*CH$_{3}$CH(CH$_{3}$)NH → *CH$_{3}$CH(CH$_{3}$)N + *H on NiAl(100) (Al-terminated) | rev-vdW-DF2 | N-H distance in the transition state (breaking bond): 1.62 Å | magnitude of the transition state's imaginary frequency (rigid slab): 1293 cm-1 | net Bader charge on the adsorbate in the transition state: -1.84 e | zero-point correction to the forward barrier: -0.23 eV
elementary step NH$_{3}$(ads) + I(ads) → NH$_{2}$(ads) + HI(ads) on η2-CuAl(001) (Al/Cu termination, axes b < c < a) | rev-vdW-DF2 | N-H distance in the transition state (breaking bond): 2.74 Å | H-I distance in the transition state (forming bond): 1.66 Å | magnitude of the transition state's imaginary frequency (rigid slab): 365 cm-1 | net Bader charge on the adsorbate in the transition state: -0.85 e | zero-point correction to the forward barrier: -0.23 eV
H transfer from adsorbed CH$_{3}$NH$_{2}$ to the Mo/Si-terminated tetragonal MoSi$_{2}$(110) surface to give CH$_{3}$NH* and H* | rev-vdW-DF2 | N-H distance in the transition state (breaking bond): 1.59 Å | magnitude of the transition state's imaginary frequency (rigid slab): 1000 cm-1 | net Bader charge on the adsorbate in the transition state: -0.48 e | zero-point correction to the forward barrier: -0.25 eV
the reaction NH2NH* → NH2N* + H* on Ir(100) | rev-vdW-DF2 | N-H distance in the transition state (breaking bond): 1.38 Å | magnitude of the transition state's imaginary frequency (rigid slab): 1416 cm-1 | net Bader charge on the adsorbate in the transition state: -0.21 e | zero-point correction to the forward barrier: -0.27 eV